formula & system & method & remark & initial-state contribution to the Zn 1s binding energy shift from the average over Zn atoms in the defect-free film [eV] & initial-state chemical shift of the Zn 1s XPS binding energy from the same atom's defect-free value [eV] \\
\hline
amorphous InGaZnO4 (cooled at 3 K/ps) & Zn atom (bonded to 4 O; 3.31 Å from the defect) at an O vacancy (charge +2; the missing O was bonded to 2 Ga and 1 Zn; nearest metals Ga at 1.9 Å, Zn at 1.9 Å, Ga at 2.0 Å, Zn at 3.2 Å and Zn at 3.3 Å) & DFT (r2SCAN) & not checked against measurements; a learned potential made the glass; without the cell's charged background, about 0.2 eV higher per unit of positive charge; with the core hole its sign may differ & -0.11 & -0.01 \\